Simulation summary

Formula; Symmetry; Method; RPA total-energy difference with respect to the other phase (positive if this one is higher) [meV per atom]
cubic LiAt; F4̄3m, cubic; the RPA on two polymorphs (on r2SCAN's orbitals); 16
WC-type VN; -; the RPA on two polymorphs (on r2SCAN's orbitals); -183